DFT results

The (10-11) surface of PtCu4 (space group R-3m) (4.5 Å film) was studied in revPBE (remark: doubtful: the k-mesh, or the interpolation on it, may be too coarse), where its electronic density of states near the Fermi level (within about 0.2 eV) equals 0.388 states/eV per atom.

CaInAl2As(11-20) surface (space group P3m1) (8.8 Å thick) was studied in revPBE (remark: doubtful), where its electronic density of states near the Fermi level (within about 0.2 eV) equals 0.328 states/eV per atom.